First-principles data

## BaCaTi₂O₆ (P4/mmm, tetragonal), lattice fixed to that of BaSrTi₂O₆
HSEsol results
theoretical minimum direct band gap: 3.451 eV

## Ge2Si (P3m1)
DFT-LDA results
theoretical minimum direct band gap: 0.540 eV

## InAl₃NAs₃ (Cm, monoclinic), (001) in-plane biaxial strain of +2%
r²SCAN results
theoretical minimum direct band gap: 0.884 eV

## MgCdZn₂O₄ (P3m1, trigonal)
HSE06@PBE results
theoretical minimum direct band gap: 1.367 eV

## ScY2AlO6 (Cm)
GGA-PBEsol results
theoretical minimum direct band gap: 3.737 eV

## Ga₄P₂AsSb (Cm, monoclinic), [100]–[010] shear strain: +1.5%
PBEsol+D3(BJ) results
theoretical minimum direct band gap: 0.199 eV

## AlN
GGA-PBE results
theoretical minimum direct band gap: 4.003 eV
experiment: band gap 6.2 eV (2H, 300 K)

## W₂Mo₂SSe₇ (P3m1, trigonal)
r2SCAN+D3(BJ) results
theoretical minimum direct band gap: 1.262 eV

## BiF3 (P63/mmc)
HSE06@PBE results
theoretical minimum direct band gap: 6.653 eV

## GaAl2As2Sb (P3m1)
r2SCAN+D4 results
theoretical minimum direct band gap: 0.437 eV

## SiSn (I212121)
BLYP results
theoretical minimum direct band gap: 0.281 eV

## rock-salt NaBr, (001) in-plane biaxial strain of +4.5%
GGA-PBEsol results
theoretical minimum direct band gap: 3.851 eV
experiment: unstrained NaBr (Fm-3m): band gap 7.7 eV (single crystal)